With r2SCAN+rVV10, we obtain for the etch step (*Ge)(*GeH)2Ge• + CH3Cl(g) → (*Ge)(*GeH)2GeCl + CH3(g) (the dangling bond taking Cl from CH3Cl) on (110)-oriented germanium in which every top surface atom carries one H atom (supercell cross-section 1.36 nm²) (remark: this method missed its lab check on barriers; semilocal DFT tends to lower or remove radicals' barriers) a barrier height ΔE‡ above the adsorbed pre-reaction complex of 0.39 eV, an E_TS (relative to separated reactants) of 0.18 eV, an energy barrier for the back reaction from the adsorbed product complex of 0.47 eV and a maximum energy increase from any state to any later state along the reaction path, counting desorption of 0.39 eV. With HSE06-D3(BJ)//r2SCAN+rVV10 with a CCSD(T) cluster correction, we obtain for the etch step (*O)2SiF2 + HCl(g) + NH3(g) → (*O)SiClF2 + *OH + NH3(g) (HCl breaking the Si-O back bond, with NH3 as the proton's relay) on (0001) face of alpha-quartz SiO2 bearing 9.7 geminal silanols per square nanometer (supercell cross-section 1.44 nm²) (remark: r2SCAN+rVV10 missed its lab check on barriers; a higher saddle may lie on the way; a proton is already shared or passed in the adsorbed state; the saddle covers only a later part of the step) a barrier height ΔE‡ above the adsorbed pre-reaction complex of 1.92 eV. Calculations on the etch step (*Si)(*SiH)2Si(OCH3) + HF(g) → (*Si)(*SiH)SiF(OCH3) + *SiH2 (HF breaking the Si-Si chain bond) on Si(110), with one H on each top Si atom (1.25 nm² cell) with rev-vdW-DF2//r2SCAN+rVV10 (remark: r2SCAN+rVV10 missed its lab check on barriers) yield a barrier height ΔE‡ above the adsorbed pre-reaction complex of 1.70 eV, an E_TS (relative to separated reactants) of 1.38 eV and an E_a (reverse) of 1.53 eV. Calculations on the etch step (*N)SiF3 + CHF3(g) → *N(CHF2) + SiF4(g) (CHF3 breaking the last Si-N back bond; once the site has reacted with 2 HF) on (0001) surface of β-Si3N4 terminated by NH2 (6.0 nm⁻²) and NH (6.0 nm⁻²) (supercell cross-section 1.50 nm²) with HSE06-D3(BJ)//r2SCAN+rVV10 (remark: r2SCAN+rVV10 missed its lab check on barriers) yield a barrier height ΔE‡ above the adsorbed pre-reaction complex of 3.68 eV, an E_TS (relative to separated reactants) of 3.35 eV, an energy barrier for the back reaction from the adsorbed product complex of 3.96 eV and a maximum energy increase from any state to any later state along the reaction path, counting desorption of 3.68 eV.